DFT results

crystal, system, method, remark, stable charge state across the a-InGaZnO4 band gap [e]
oxygen vacancy with 2 adjacent Hf replaced by 2 Y near the interface between amorphous HfO2 and amorphous InGaZnO4, 0.0 Å into the a-HfO2 from interface 1, TASK, one site in one model; shallow levels aren't counted; a nearby site is lower; a lower state of another sort isn't counted; includes a wider rearrangement of the stack, 0.00
a-SiO2/a-InGaZnO4 interface with a nearby oxygen vacancy, 6.3 Å into the a-InGaZnO4 from interface 2, r²SCAN, one site in one model; shallow levels aren't counted; a lower structure may be missing, 2
"missing O atom with 2 H atoms added, near the boundary of amorphous Al2O3 on amorphous InGaZnO4", 2.0 Å into the a-Al2O3 from interface 1, r²SCAN, one site in one model; shallow levels aren't counted; the passivant doesn't stay bonded at the defect; includes a wider rearrangement of the stack; its depth differs with its charge, 4